* C12H22O6Zn [P-1, no. 2]: r2SCAN+rVV10 ⟨V_Bader⟩(Zn) 8.7 Å3, ⟨V_Bader⟩(H) 6.2 Å3, ⟨V_Bader⟩(C) 9.5 Å3, ⟨V_Bader⟩(O) 14.8 Å3
* Nb2MoMn [Fm-3m]: DFT (r2SCAN) ⟨V_Bader⟩(Nb) 15.0 Å3, ⟨V_Bader⟩(Mo) 18.2 Å3, ⟨V_Bader⟩(Mn) 14.6 Å3
* Ba2PdPt3Zn4 [P-4m2, no. 115]: DFT (r2SCAN) ⟨V_Bader⟩(Ba) 24.2 Å3, ⟨V_Bader⟩(Pd) 20.9 Å3, ⟨V_Bader⟩(Pt) 26.5 Å3, ⟨V_Bader⟩(Zn) 14.5 Å3
* Pb2Cu(OH)2Br3 [I41/acd]: r2SCAN+rVV10 ⟨V_Bader⟩(Pb) 23.7 Å3, ⟨V_Bader⟩(Cu) 14.2 Å3, ⟨V_Bader⟩(O) 14.4 Å3, ⟨V_Bader⟩(H) 2.3 Å3, ⟨V_Bader⟩(Br) 33.7 Å3
* NASICON-type CaHf4(PO4)6: DFT (r2SCAN) ⟨V_Bader⟩(Ca) 13.9 Å3, ⟨V_Bader⟩(Hf) 9.9 Å3, ⟨V_Bader⟩(P) 2.7 Å3, ⟨V_Bader⟩(O) 16.9 Å3
* RaPa2S6 [P-31m, no. 162]: r2SCAN+rVV10 ⟨V_Bader⟩(Ra) 33.2 Å3, ⟨V_Bader⟩(Pa) 18.8 Å3, ⟨V_Bader⟩(S) 34.4 Å3
* La4RhPtTe2 [P2/m, no. 10]: r2SCAN+rVV10 ⟨V_Bader⟩(La) 23.3 Å3, ⟨V_Bader⟩(Rh) 32.1 Å3, ⟨V_Bader⟩(Pt) 34.2 Å3, ⟨V_Bader⟩(Te) 41.5 Å3
* Zr3PdPt2Zn2Al [Amm2, no. 38]: DFT (r2SCAN) ⟨V_Bader⟩(Zr) 13.8 Å3, ⟨V_Bader⟩(Pd) 23.5 Å3, ⟨V_Bader⟩(Pt) 26.3 Å3, ⟨V_Bader⟩(Zn) 15.2 Å3, ⟨V_Bader⟩(Al) 9.0 Å3
* Sc6GeSe5 [C2/m]: DFT (r2SCAN) ⟨V_Bader⟩(Sc) 11.5 Å3, ⟨V_Bader⟩(Ge) 30.1 Å3, ⟨V_Bader⟩(Se) 29.5 Å3
* HfSnBr6 [P-31c, no. 163]: r2SCAN+rVV10 ⟨V_Bader⟩(Hf) 12.6 Å3, ⟨V_Bader⟩(Sn) 22.9 Å3, ⟨V_Bader⟩(Br) 38.0 Å3
* CdAl4Sb4S [R3m]: r2SCAN+rVV10 ⟨V_Bader⟩(Cd) 23.6 Å3, ⟨V_Bader⟩(Al) 9.5 Å3, ⟨V_Bader⟩(Sb) 47.5 Å3, ⟨V_Bader⟩(S) 31.9 Å3
* Zr6PtZn [I4/mmm, no. 139]: DFT (r2SCAN) ⟨V_Bader⟩(Zr) 20.2 Å3, ⟨V_Bader⟩(Pt) 26.9 Å3, ⟨V_Bader⟩(Zn) 19.0 Å3